r2SCAN+rVV10 gives pseudomorphic Zn on Cu(100) (remark: this method missed its lab check on wetting) an energy per atom to add monolayer 1 from the unstrained bulk metal (negative if it wets) of -0.37 eV, an energy per atom to add monolayer 2 from the unstrained bulk metal of 0.04 eV, an energy per atom to add monolayer 3 from the unstrained bulk metal of 0.10 eV, a change in surface energy from the first monolayer, against the bulk metal of -0.93 J/m², a binding energy per atom of the first monolayer against free atoms (positive if bound) of 2.06 eV and an energy per atom to bury the first monolayer under the substrate's top layer of 0.22 eV.